{"compound": "MnFe2Al", "space_group": "I4/mmm", "method": "PBEsol", "largest local magnetic moment (spin contribution) [μB]": 2.139}
{"compound": "CsReF8", "space_group": "P4/nmm, No. 129", "system": "rubidium substitutional on cesium, 1 in every 4 substituted", "method": "PBEsol", "substitution energy E_sub [eV]": 0.2}